Within r2SCAN, a (2 1 1)-oriented surface of iron silicide (Fe5Si3) [Im-3m, #229] (terminated by a half layer of Fe2Si2 over Fe3Si) is found to have a Fe surface-atom displacement along the outward normal, referenced to the slab center of -0.01 Å and a Si surface-atom displacement along the outward normal, referenced to the slab center of 0.10 Å.
Within r2SCAN, the (0 1 0) barium dititanate surface [Pnma, #62] (terminated by BaTi2O5 over BaTi2O5) is found to have a Ba surface-atom displacement along the outward normal, referenced to the slab center of -0.01 Å and a Ti surface-atom displacement along the outward normal, referenced to the slab center of -0.16 Å.
Within r2SCAN, a (1 0 0)-oriented surface of strontium palladium silicide (SrPdSi) [P213, #198] (terminated by Pd over Sr) is found to have a Pd surface-atom displacement along the outward normal, referenced to the slab center of -0.13 Å.
Within r²SCAN+rVV10, the (100) surface of Te2SO7 [Pmn21] (ending in O over Te) is found to have an O surface-atom displacement along the outward normal, referenced to the slab center of 0.09 Å.
The (010) surface of ZnBeSe2 [Cm] (ending in ZnBeSe2 over ZnBeSe2) was studied in r2SCAN, where its Zn surface-atom displacement along the outward normal, referenced to the slab center equals -0.40 Å and its Be surface-atom displacement along the outward normal, referenced to the slab center equals -0.51 Å.
Within r2SCAN, the (1 1 0) BaMg2Si2O7 surface [C2/c, #15] (terminated by a half layer of O over O) is found to have an O surface-atom displacement along the outward normal, referenced to the slab center of -0.11 Å.
Within r²SCAN+rVV10, a (0 1 0)-oriented surface of K-Sn-Bi compound K2SnBi [Pbcm, #57] (terminated by K over Bi) is found to have a K surface-atom displacement along the outward normal, referenced to the slab center of -0.26 Å.
A (1 1 0)-oriented surface of Sc-Cu-Au compound Sc2CuAu3 [P4mm, #99] (terminated by Sc2CuAu3 over Sc2CuAu3) was studied in r2SCAN, where its Sc surface-atom displacement along the outward normal, referenced to the slab center equals 0.03 Å and its Cu surface-atom displacement along the outward normal, referenced to the slab center equals -0.16 Å.
Within r2SCAN, the (1 0 0) tetragonal magnesium hydride surface (terminated by H over Mg) is found to have a H surface-atom displacement along the outward normal, referenced to the slab center of 0.12 Å.
Within r2SCAN, a (0 0 1)-oriented surface of hafnium palladium indium antimonide (Hf2Pd2InSb) [I-42d, #122] (terminated by a half layer of Pd over Hf2InSb) is found to have a Pd surface-atom displacement along the outward normal, referenced to the slab center of -0.27 Å.
the (0 1 0) SrCaYRuO6 surface [Pc, #7] (terminated by O over O and Ca) was studied in r2SCAN, where its O surface-atom displacement along the outward normal, referenced to the slab center equals -0.39 Å.
Within r2SCAN, the (311) surface of double perovskite Sr2AlTaO6 [Fm-3m] (ending in half a plane of Ta over SrO3) is found to have a Ta surface-atom displacement along the outward normal, referenced to the slab center of -0.18 Å.
A (0 1 0)-oriented surface of barium strontium zinc arsenide (BaSrZnAs2) [Cmc21, #36] (terminated by Ba over As) was studied in r²SCAN+rVV10, where its Ba surface-atom displacement along the outward normal, referenced to the slab center equals -0.22 Å.
Within r2SCAN, the (11-20) La3CuSiS7 surface [P63, #173] (terminated by La over LaS) is found to have a La surface-atom displacement along the outward normal, referenced to the slab center of -0.29 Å.
Within r2SCAN, a (0 0 1)-oriented surface of lanthanum ruthenium germanide (LaRu2Ge2) [I4/mmm, #139] (terminated by a half layer of La over Ge) is found to have a La surface-atom displacement along the outward normal, referenced to the slab center of -0.48 Å.
Within r2SCAN, the (110) surface of ZrGe2O6 [C2/c] (ending in O over O and Zr) is found to have an O surface-atom displacement along the outward normal, referenced to the slab center of 0.14 Å.
the (0 1 0) gallium monoxide surface [Imm2, #44] (terminated by a half layer of O over Ga) was studied in r2SCAN, where its O surface-atom displacement along the outward normal, referenced to the slab center equals -0.11 Å.
A (10-10)-oriented surface of lutetium copper silicide (LuCuSi) [P63/mmc, #194] (terminated by a half layer of Lu over CuSi) was studied in r2SCAN, where its Lu surface-atom displacement along the outward normal, referenced to the slab center equals -0.31 Å.
the (21-34) ordered BaSe0.5S0.5 surface [R-3m, #166] (terminated by Ba2SeS over Ba2SeS) was studied in r²SCAN+rVV10, where its Ba surface-atom displacement along the outward normal, referenced to the slab center equals -0.11 Å, its Se surface-atom displacement along the outward normal, referenced to the slab center equals 0.00 Å and its S surface-atom displacement along the outward normal, referenced to the slab center equals -0.16 Å.
Within r²SCAN+rVV10, the (0 2 1) orthorhombic tantalum nickel selenide surface (terminated by Se over Se, Ta, Ni and Se) is found to have a Se surface-atom displacement along the outward normal, referenced to the slab center of -0.20 Å.
Within r2SCAN, a (0 1 0)-oriented surface of strontium lanthanum rhodium oxide (SrLa2RhO6) [P21/c, #14] (terminated by O over O and LaO) is found to have an O surface-atom displacement along the outward normal, referenced to the slab center of -0.45 Å.
Within r2SCAN, a (2 0 -1)-oriented surface of Ba-In-Ga compound BaInGa [C2/m, #12] (terminated by Ba over Ga) is found to have a Ba surface-atom displacement along the outward normal, referenced to the slab center of 0.17 Å.
Within r2SCAN, the (10-10) 6H-perovskite Ba3LaRu2O9 surface (terminated by a half layer of Ba2La2 over O) is found to have a La surface-atom displacement along the outward normal, referenced to the slab center of -0.10 Å and a Ba surface-atom displacement along the outward normal, referenced to the slab center of -0.35 Å.
Within r²SCAN+rVV10, the (1 0 0) defect chalcopyrite zinc indium selenide surface (terminated by Se over Se and ZnIn2) is found to have a Se surface-atom displacement along the outward normal, referenced to the slab center of 0.10 Å.